Computed values

α-AlF3, (11-20) surface, reaction Al(hfac)3* → Al vacancy + Al(hfac)3(g) at a top Al atom (originally bonded to 5 F), 1.39 nm² cell by rev-vdW-DF2//r²SCAN+rVV10 (remark: not checked against measurements; a state may be metastable) -> desorption energy (E_des) of the etch product 2.25 eV
fluorinated β-Ga2O3(010), with 11.6 F per nm², reaction Ga(dmae)2* + F* → Ga vacancy + GaF(dmae)2(g) (dmae = 2-dimethylaminoethoxide) at a top Ga atom (originally bonded to 3 F and 2 O), 1.37 nm² cell by HSE06-D3(BJ)//r²SCAN+rVV10 (remark: not checked against measurements; a state may be metastable; the surface is metastable, as it has a lower form) -> desorption energy (E_des) of the etch product 5.36 eV
amorphous Al2O3 with 7.2 F/nm², reaction Al(TMEDA)* + 3 F* → Al vacancy + AlF3(TMEDA)(g) (TMEDA = tetramethylethylenediamine) at a top Al atom (originally bonded to 2 O and 2 F), 1.11 nm² cell by rev-vdW-DF2//r²SCAN+rVV10 (remark: not checked against measurements; one patch of a glass that a learned potential made; the surface is metastable, as it has a lower form) -> desorption energy (E_des) of the etch product 2.71 eV
β-ZrF4 (-111) facet, reaction Zr(PMe3)* + 4 F* → Zr vacancy + ZrF4(PMe3)(g) at a top Zr atom (originally bonded to 6 F), 1.80 nm² cell by rev-vdW-DF2//r²SCAN+rVV10 (remark: not checked against measurements; a state may be metastable) -> desorption energy (E_des) of the etch product 2.27 eV
amorphous HfO2 with 6.7 F/nm², reaction Hf(NMe2)2* + 2 F* → Hf vacancy + HfF2(NMe2)2(g) at a top Hf atom (originally bonded to 5 F and 1 O), 1.19 nm² cell by RPBE//r²SCAN+rVV10 (remark: not checked against measurements; one patch of a glass that a learned potential made; the surface is metastable, as it has a lower form) -> desorption energy (E_des) of the etch product 1.40 eV
β-ZrF4 (100) facet, reaction ZrBr3* + F* → Zr vacancy + ZrFBr3(g) at a top Zr atom (originally bonded to 6 F), 1.54 nm² cell by RPBE//r²SCAN+rVV10 (remark: not checked against measurements; a state may be metastable) -> desorption energy (E_des) of the etch product -0.70 eV
NiCl2(10-14) with one added NiCl2 unit, reaction Ni(CO)2* + 2 Cl* → NiCl2(CO)2(g) at the added Ni atom (originally bonded to 4 Cl), 1.44 nm² cell by HSE06-D3(BJ)//r²SCAN+rVV10 (remark: not checked against measurements) -> desorption energy (E_des) of the etch product 1.20 eV
fluorinated wurtzite ZnO(10-10), with 11.9 F per nm², reaction Zn(CH3)2* → Zn vacancy + Zn(CH3)2(g) at a top Zn atom (originally bonded to 4 F and 1 O), 1.34 nm² cell by RPBE//r²SCAN+rVV10 (remark: not checked against measurements; a state may be metastable; the surface is metastable, as it has a lower form) -> desorption energy (E_des) of the etch product -0.04 eV
fluorinated anatase TiO2(101) (10.3 F nm⁻²), reaction Ti(CH3)* + 3 F* → Ti vacancy + TiF3(CH3)(g) at a top Ti atom (originally bonded to 4 O and 2 F), 1.16 nm² cell by r²SCAN+rVV10 (remark: not checked against measurements; a state may be metastable) -> desorption energy (E_des) of the etch product 3.69 eV
HfF4 in the amorphous phase, reaction Hf(hfac)3* + F* → Hf vacancy + HfF(hfac)3(g) at a top Hf atom (originally bonded to 6 F), 1.39 nm² cell by rev-vdW-DF2//r²SCAN+rVV10 (remark: not checked against measurements; a state may be metastable; crowded by its periodic images; includes a rearrangement of the surface; one site of one small amorphous model) -> desorption energy (E_des) of the etch product 1.52 eV
surface-fluorinated monoclinic HfO2(-111) (F coverage: 18.3 atoms/nm²), reaction Hf(OCH3)3* + F* → Hf vacancy + HfF(OCH3)3(g) at a top Hf atom (originally bonded to already come out onto the surface, 6.3 Å from its site, and has 6 F), in a rebuilt form of the surface, 1.31 nm² cell by rev-vdW-DF2//r²SCAN+rVV10 (remark: not checked against measurements; includes a rearrangement of the surface; the surface has many rebuilt forms, and lower ones may exist; the surface is metastable, as it has a lower form) -> desorption energy (E_des) of the etch product 2.86 eV